According to r2SCAN, monoclinic AlBaBO4 (space group Cm) has an electrons per atom (filled shells, Ba 5p) of 5.9, a band centre from the valence band top (filled shells, Ba 5p) of -10.60 eV, an electrons per atom (filled shells, Al 3p) of 0.8, a band centre from the valence band top (filled shells, Al 3p) of -3.87 eV, an electrons per atom (filled shells, B 2p) of 1.0 and a band centre from the valence band top (filled shells, B 2p) of -5.18 eV. According to r2SCAN, orthorhombic Eu5B3O9Cl (space group C2221) has a mean Bader basin volume (Eu) of 18.4 Å³, a mean Bader basin volume (B) of 1.7 Å³, a mean Bader basin volume (O) of 15.1 Å³ and a mean Bader basin volume (Cl) of 27.1 Å³. According to r²SCAN+rVV10, orthorhombic CaBr2·H2O (space group Pnma) has an energy above hull of 0.0 meV/atom, a cohesive energy of 3.83 eV/atom and a density of 3.55 g/cm³. At the r²SCAN+rVV10 level, RbK(NH2)2 (space group Pm) shows an electron effective mass of 0.44 electron masses. At the r2SCAN level, rhombohedral Fe8Nb3Ti (space group R3m) shows a bulk modulus of 164 GPa. According to HSE06, Cs2Li2PuO6 (space group R-3m) has a theoretical band gap of 2.50 eV. At the r²SCAN+rVV10 level, triclinic C20H36N2O4 (space group P-1) shows a nearest neighbours (H–O) of 1.02 Å, a nearest neighbours (C–H) of 1.08 Å, a nearest neighbours (C–O) of 1.22 Å and a nearest neighbours (C–N) of 1.33 Å. At the r2SCAN level, orthorhombic PtSr2O4 (space group Pbam) shows a hole mass (along b) of 1.5 m_e, a hole mass (along c) of 2.0 m_e and a hole mass (along a) of 4.3 m_e.